Calculated properties

crystal & space group & method & result & lab value \\
\hline
AgCuNa$_4$As$_2$ & C2/m & r2SCAN+rVV10 & density ρ 4.05 g/cc; energy relative to competing phases 0 meV per atom; cohesive energy per atom 2.70 eV atom⁻¹ & - \\
AlV$_2$Ti$_2$C$_3$ MAX phase & - & r²SCAN & density ρ 4.89 g/cc; cohesive energy per atom 6.44 eV atom⁻¹; electronic density of states at the Fermi level N(E$_F$) 0.318 per eV per atom & - \\
Pd$_5$Te & C2/m & r²SCAN & density ρ 11.25 g/cc; energy relative to competing phases -16 meV per atom; cohesive energy per atom 4.00 eV atom⁻¹; electronic density of states at the Fermi level N(E$_F$) 0.52 per eV per atom & - \\
Ir$_7$Ta & P-6m2 & r²SCAN & density ρ 21.81 g/cc; energy relative to competing phases 30 meV per atom; cohesive energy per atom 7.57 eV atom⁻¹; electronic density of states at the Fermi level N(E$_F$) 0.62 per eV per atom & - \\
LiP$_3$ & I2$_1$2$_1$2$_1$ & r2SCAN+rVV10 & density ρ 2.05 g/cc; energy relative to competing phases 135 meV per atom; cohesive energy per atom 3.29 eV atom⁻¹ & - \\
BeCo$_2$W & Fm-3m & r²SCAN & density ρ 11.37 g/cc; energy relative to competing phases 92 meV per atom; cohesive energy per atom 5.33 eV atom⁻¹; electronic density of states at the Fermi level N(E$_F$) 0.20 per eV per atom & - \\
NaBiS$_2$ (sodium bismuth sulfide) & C2/c & r2SCAN+rVV10 & density ρ 5.29 g/cc; energy relative to competing phases 7 meV per atom; cohesive energy per atom 3.34 eV atom⁻¹ & - \\
Zr$_2$LaN$_4$ & Fd-3m & r²SCAN & density ρ 5.85 g/cc; energy relative to competing phases 191 meV per atom; cohesive energy per atom 6.43 eV atom⁻¹; electronic density of states at the Fermi level N(E$_F$) 0.50 per eV per atom & - \\
GeSiSb$_2$As$_2$ & Pbam & r²SCAN & density ρ 4.92 g/cc; energy relative to competing phases 25 meV per atom; cohesive energy per atom 3.27 eV atom⁻¹ & - \\
GdIn7Se20 & P1 & r2SCAN+rVV10 & density ρ 5.26 g/cc; energy relative to competing phases 74 meV per atom; cohesive energy per atom 3.29 eV atom⁻¹ & - \\
InRhY & P-62m & r²SCAN & density ρ 8.02 g/cc; energy relative to competing phases 5 meV per atom; cohesive energy per atom 4.82 eV atom⁻¹; electronic density of states at the Fermi level N(E$_F$) 0.60 per eV per atom & - \\
In$_2$Ti$_4$C$_3$ & P-3m1 & r²SCAN & density ρ 6.12 g/cc; energy relative to competing phases 39 meV per atom; cohesive energy per atom 5.92 eV atom⁻¹; electronic density of states at the Fermi level N(E$_F$) 0.40 per eV per atom & - \\
Sn$_3$Zr$_2$Y$_3$ & P6$_3$/mcm & r²SCAN & density ρ 6.46 g/cc; energy relative to competing phases 9 meV per atom; cohesive energy per atom 4.95 eV atom⁻¹; electronic density of states at the Fermi level N(E$_F$) 0.78 per eV per atom & - \\
β-Ge3N4 & P63/m & r²SCAN & density ρ 5.23 g/cc; energy relative to competing phases -129 meV per atom; cohesive energy per atom 4.52 eV atom⁻¹ & Ge3N4 (hexagonal): density = 5.25 g/cm³ (powder, 298 K) \\
Cd$_8$Hg$_{23}$EuS$_{32}$ & P-42m & r2SCAN+rVV10 & density ρ 6.76 g/cc; energy relative to competing phases 49 meV per atom; cohesive energy per atom 2.41 eV atom⁻¹ & - \\
WTi$_2$ & I4/mmm & r²SCAN & density ρ 9.30 g/cc; energy relative to competing phases 97 meV per atom; cohesive energy per atom 5.72 eV atom⁻¹; electronic density of states at the Fermi level N(E$_F$) 1.15 per eV per atom & - \\
Zn$_2$Mg$_3$O$_5$ & I4/mmm & r²SCAN & density ρ 4.97 g/cc; energy relative to competing phases 41 meV per atom; cohesive energy per atom 4.63 eV atom⁻¹ & - \\
Mg$_2$Cu$_2$PH$_4$Cl$_7$ & Pc & r²SCAN & density ρ 2.39 g/cc; energy relative to competing phases 37 meV per atom; cohesive energy per atom 3.10 eV atom⁻¹ & - \\
Mn2FeCo3Si2 & R3m & r²SCAN & density ρ 7.50 g/cc; energy relative to competing phases 72 meV per atom; cohesive energy per atom 4.69 eV atom⁻¹; electronic density of states at the Fermi level N(E$_F$) 0.29 per eV per atom & - \\
Ga$_2$BAs$_3$O$_{12}$ & P6$_3$/m & r²SCAN & density ρ 4.33 g/cc; cohesive energy per atom 4.73 eV atom⁻¹ & - \\
Al$_3$Fe$_2$ & C2/m & r²SCAN & density ρ 4.88 g/cc; energy relative to competing phases 60 meV per atom; cohesive energy per atom 4.21 eV atom⁻¹; electronic density of states at the Fermi level N(E$_F$) 0.49 per eV per atom & - \\
AlMgLiSi$_3$As$_6$ & P2$_1$ & r²SCAN & density ρ 3.68 g/cc; cohesive energy per atom 3.55 eV atom⁻¹ & - \\
Ba$_9$Sb$_2$Te$_6$ & P-31m & r2SCAN+rVV10 & density ρ 4.72 g/cc; energy relative to competing phases 87 meV per atom; cohesive energy per atom 4.20 eV atom⁻¹ & - \\
Cs6Pb5AuBr18 & P-1 & r2SCAN+rVV10 & density ρ 5.05 g/cc; energy relative to competing phases 42 meV per atom; cohesive energy per atom 3.06 eV atom⁻¹; electronic density of states at the Fermi level N(E$_F$) 0.10 per eV per atom & - \\